HSE03 gives Ta2PdAuAl2 [#12] (remark: without LO-TO splitting) a highest zone-center phonon of 481 cm-1.

HSEsol predicts that AlSb [P63/mmc] (+2% biaxial strain in the (0001) plane, other dimensions held) (remark: doubtful) has an energy relative to the unstrained cell of 9.151 meV/atom.

HSEsol gives RuCu2Ag [F-43m] a density of states within about 0.2 eV of the Fermi level of 0.388 states/eV per atom, a spin polarisation near the Fermi level of -44.93 % and a largest spin moment on one atom of 2.041 μB.

r2SCAN meta-GGA predicts that Mg2HgZnSeTe3 [#8] has a mean distance from Mg to its 4 nearest neighbours of 2.740 Å and a mean distance from Hg to its 4 nearest neighbours of 2.800 Å.

r2SCAN meta-GGA gives Nb4Mo [#87] (biaxially strained by -1% in the (001) plane) (remark: without LO-TO splitting) a highest zone-center phonon of 222 cm-1.

MACE-MPA-0 (machine-learned potential) gives ZrCdIn2 [#123] a bulk modulus of 80 GPa.

PET-OMAD-S (machine-learned potential) predicts that In2GaAl2P5 [#119] has an elastic constant C44 of 46.38 GPa, a Poisson's ratio (Hill average) of 0.293, a Vickers hardness (empirical estimate) of 5.374 GPa, a longitudinal speed of sound in a polycrystal of 5.665 km/s, a transverse speed of sound in a polycrystal of 3.063 km/s and an elastic Debye temperature of 361.9 K.

HISS gives ZnSn2 [C2/m] (remark: doubtful: the k-mesh, or the interpolation on it, may be too coarse) a density of states within about 0.2 eV of the Fermi level of 0.351 states/eV per atom and a mean Fermi velocity of 14.42 10⁵ m/s.